## 4H-carborundum (P63mc), complex of Ga at the Si position and F in an interstitial position, minimum-energy configuration at every charge state
DFT-r2SCAN results
remark: the pair may not be bound; its two charges lie on unlike sites or axes; not checked against measurements
transition level above valence band (0/-2): 0.93 eV
pressure coefficient of the transition level's height above the valence band (0/-2): -2 meV/GPa
pressure coefficient of the transition level's depth below the conduction band (0/-2): 5 meV/GPa